formula; symmetry; method; result
Pd5Pb3; C2/c; r2SCAN; states at Fermi level with spin-orbit coupling 0.55 per eV per atom
Cr2NiIr8; C2/m; r2SCAN; "states at Fermi level with spin-orbit coupling 0.93 per eV per atom; cohesive energy with spin-orbit coupling 5.81 eV/atom"
Sr2CaRh4Sb3; P-4m2; r2SCAN; states at Fermi level with spin-orbit coupling 0.65 per eV per atom
Sr2Ir3Sb4; Fmmm; r2SCAN; states at Fermi level with spin-orbit coupling 0.59 per eV per atom
Pt6Ga8Si; R-3; r2SCAN; states at Fermi level with spin-orbit coupling 0.19 per eV per atom
Rh3Te4; Fd-3m; r2SCAN; states at Fermi level with spin-orbit coupling 0.65 per eV per atom
ZrCo2Sn2; Pmmn; r2SCAN; states at Fermi level with spin-orbit coupling 0.33 per eV per atom
MgIr3B; R-3m; r2SCAN; "states at Fermi level with spin-orbit coupling 0.67 per eV per atom; cohesive energy with spin-orbit coupling 5.74 eV/atom"